At the DFT-PBEsol level, tetragonal VSnO4 (space group I4_1md) shows an average volume per atom of 11 Å3/atom.
According to PET-OMat-S (machine-learned potential), CsHg2GaSe4 (space group I222) has an average volume per atom of 35 Å3/atom.